Calculated properties

At the DFT-r2SCAN level, Ni3AuIn8 (No. 72) shows a mass per unit volume of 9.276 g/cm³, an average nearest-neighbor distance of 2.701 Å, a cell length a of 9.312 Å, a unit-cell parameter b of 10.72 Å, a cell length c of 9.262 Å and an average bond length from Ni to its 10 closest atoms of 2.748 Å. At the DFT-r2SCAN level, Ba7PbSi4O16 (No. 6) shows a mass per unit volume of 5.777 g/cm³, an average nearest-neighbor distance of 1.918 Å, a cell length a of 7.496 Å, a unit-cell parameter b of 5.783 Å, a cell length c of 10.19 Å and a β (conventional cell) of 90.23 degrees. At the DFT-PBEsol level, Cd6MgZnS8 (Pm) shows a mass per unit volume of 4.452 g/cm³, an average nearest-neighbor distance of 2.461 Å, a cell length a of 7.046 Å, a unit-cell parameter b of 4.062 Å, a cell length c of 13.50 Å and a β (conventional cell) of 99.98 degrees. According to DFT-r2SCAN, Sr8Mg (I4/mmm) has a mass per unit volume of 2.607 g/cm³, an average nearest-neighbor distance of 3.940 Å, a cell length a of 13.88 Å, a cell length c of 4.796 Å and an average bond length from Sr to its 14 closest atoms of 4.343 Å. At the DFT-PBEsol level, Zn4Se2STe (No. 121) shows a mass per unit volume of 5.292 g/cm³, an average nearest-neighbor distance of 2.394 Å, a cell length a of 5.670 Å, a cell length c of 11.31 Å, an average bond length from Se to its 4 closest atoms of 2.450 Å and an average bond length from S to its 4 closest atoms of 2.333 Å. According to DFT-r2SCAN, Sc4Li2Al3Ga (No. 38) has a mass per unit volume of 2.861 g/cm³, an average nearest-neighbor distance of 2.735 Å, a cell length a of 4.228 Å, a unit-cell parameter b of 9.739 Å, a cell length c of 9.709 Å and an average bond length from Ga to its 9 closest atoms of 2.818 Å. At the DFT-r2SCAN level, V2GaSi3 (No. 43) shows a mass per unit volume of 4.702 g/cm³, an average nearest-neighbor distance of 2.501 Å, a cell length a of 4.981 Å, a unit-cell parameter b of 8.753 Å, a cell length c of 16.58 Å and an average bond length from Ga to its 8 closest atoms of 2.657 Å. According to DFT-r2SCAN, NiCu3Ag3Zn (Amm2) has a mass per unit volume of 9.594 g/cm³, an average nearest-neighbor distance of 2.609 Å, a cell length a of 3.634 Å, a unit-cell parameter b of 7.817 Å, a cell length c of 7.778 Å and an average bond length from Cu to its 12 closest atoms of 2.678 Å.